Computed values

PBE gives the (001) surface of Zr2Ag (space group I4/mmm) (11.9 Å film) (remark: doubtful: it includes the strain energy of another functional's geometry) a surface energy of 2.2 J/m².
vdW-DF-cx predicts that the (10-10) surface of HfZr2N3 (space group P-3m1) (11.1 Å film) has a density of states within about 0.2 eV of the Fermi level of 0.355 states/eV per atom.
LDA predicts that a (100)-oriented surface of ordered PdGe0.5Si0.5 (space group Pmn21) (thickness t = 6.9 Å) has a density of states within about 0.2 eV of the Fermi level of 0.358 states/eV per atom.
vdW-DF-C09 predicts that Sb substituting for Te (next to 3 Ga) in InGaSeTe (space group P3m1) (1 in 8) (remark: doubtful: it includes the strain energy of another functional's geometry) has a substitution energy of 1.1 eV.
PBEsol predicts that Li6Sb2Se3S3 (space group P1) has a volume of 21 Å³ per atom.
r2SCAN+D4 predicts that Bi substituting for Zn in Mg2CdZnO4 (space group Pmm2) (1 out of 4) (remark: doubtful: it includes the strain energy of another functional's geometry) has a substitution energy of 3.6 eV.
PET-MAD-S 1.6 (machine-learned potential) gives Ta2NbCN2 (space group Amm2) an energy of formation of -1.0 eV per atom.
r2SCAN predicts that Au substituting for Pd in SrPd2Ge2 (space group I4/mmm) (1 in 10) has a density of states within about 0.4 eV of the Fermi level of 0.494 states/eV per atom.
LDA (VWN) gives the (110) surface of Cu (space group Fm-3m) (6.3 Å film) (remark: doubtful) a density of states within about 0.2 eV of the Fermi level of 0.284 states/eV per atom.
PBEsol predicts that La2HgPbSi2 (space group Imm2) has a volume of 25 Å³ per atom.
PBEsol predicts that Sn3PbS4 (space group Pm-3m) has a density of 5.939 g/cm³, a mean distance to the nearest neighbour of 2.891 Å, a lattice constant a of 5.783 Å, a mean distance from Pb to its 6 nearest neighbours of 2.891 Å and a mean distance from Sn to its 6 nearest neighbours of 2.891 Å.
r2SCAN+D3(BJ)-ATM predicts that P substituting for As (site 1 of 4) in NbMo3As4 (space group Pm) (under -1% of biaxial strain in the (001) plane (on the ordered crystal's own axes), 1 in 16) has a density of states within about 0.4 eV of the Fermi level of 0.518 states/eV per atom.
PBEsol predicts that MnSe (space group C2/m) (under +2% of biaxial strain in the (11-20) plane) has a largest spin moment on one atom of 4.091 μB.
PBE predicts that a neutral Ge-on-Mg antisite in MgGeN2 (magnesium germanium nitride) (space group R3m) (relative to the pure elements, supercell of 28 atoms) (remark: doubtful: it includes the strain energy of another functional's geometry) has a defect formation energy of 2.2 eV.
PET-OMat-S (machine-learned potential) predicts that a two-dimensional crystal of AlBN2 (remark: doubtful: the cell and its end members may not have kept one structure) has an energy of mixing from BN and AlN as such sheets of 268.9 meV/atom.
PBE predicts that a (11-20)-oriented surface of PdCoO2 delafossite (thickness t = 4.3 Å) has a surface energy of 1.5 J/m².
LDA gives a (11-20)-oriented surface of BaCa2Sb2 (space group P-3m1) (thickness t = 7.6 Å) an electron affinity of 3.2 eV.
rev-vdW-DF2 gives ScSbSe2Te (space group R3m) a hole mass (harmonic mean over directions) of 0.207 m_e, a shear modulus (Hill average) of 25.00 GPa, a Young's modulus (Hill average) of 61.98 GPa, an elastic constant C11 of 86.53 GPa and an elastic constant C12 of 24.05 GPa.
r2SCAN gives 3C-silicon carbide an elastic Debye temperature of 1196 K. In experiments on SiC (F-43m), the Debye temperature is 1200 K (3C, quoted as acoustic-phonon Debye temperature, approximate).
PBE+D3 gives a (010)-oriented surface of ordered Sr0.25Ca0.75O (space group C2/m) (thickness t = 3.4 Å) an ionization potential of 3.6 eV.
PBE gives the (001) surface of YNbO4 (space group P2/c) (10.6 Å film) a surface energy of 0.8 J/m².
PBEsol predicts that a (010)-oriented surface of ordered Ge0.125Si0.875 (space group Cmm2) (H-capped slab of thickness 19.0 Å) has an electron affinity of 4.0 eV.
PBE gives In3Ga3P2As4 (space group C222) a lattice constant a of 5.870 Å, a lattice constant b of 17.64 Å, a lattice constant c of 5.923 Å, a density of 4.956 g/cm³, a mean distance to the nearest neighbour of 2.509 Å and a mean distance from Ga to its 4 nearest neighbours of 2.485 Å.
PBE+D3(BJ) predicts that a (010)-oriented surface of Al3AsSb2 (space group Imm2) (thickness t = 6.4 Å) (remark: doubtful: it includes the strain energy of another functional's geometry) has a surface energy of 0.8 J/m².
PBEsol predicts that Sc3AlO6 (space group R3) has a volume of 11 Å³ per atom.
PBE gives P substituting for O (next to 2 Zr) in Pb2ZrTiO6 (space group Pmm2) (8.33% P) a largest spin moment on one atom of 0.273 μB.
r2SCAN predicts that the (11-20) surface of α-Zr (space group P63/mmc) (8.1 Å film) has a work function of 3.1 eV. In experiments on Zr (P63/mmc), the work function is 4 eV.
r2SCAN predicts that Mn substituting for Cu in cuprite copper(I) oxide (1 out of 32) has a lattice constant a of 4.258 Å, a mean distance from the doped site to its 2 nearest neighbours of 1.899 Å and a change in volume per atom of 0.740 %.
r2SCAN gives a (10-10)-oriented surface of Cd5MgS5Se (space group P31m) (thickness t = 18.6 Å) an electron affinity of 4.2 eV.
PBE+D3(BJ) predicts that a two-dimensional crystal of ordered SnS1.4Se0.6 (space group Cm) (2-layer slab) has a calculated smallest direct gap of 0.832 eV.
LDA gives the (110) surface of NaPtInPb (space group F-43m) (7.3 Å film) (remark: doubtful: it includes the strain energy of another functional's geometry) a surface energy of 0.4 J/m².
PBE+D3 predicts that a (010)-oriented surface of Ge2N2O (space group Cmc21) (thickness t = 8.7 Å) has an electron affinity of 4.8 eV.